Computed values

crystal & space group & system & method & remark & substitution energy [eV] \\
\hline
orthorhombic CoSrO$_2$Br & Cmcm & Cl replacing Br (Cl$_{Br}$), substitution level 1/6 & DFT-LDA & doubtful: it includes the strain energy of another functional's geometry & -0.50 \\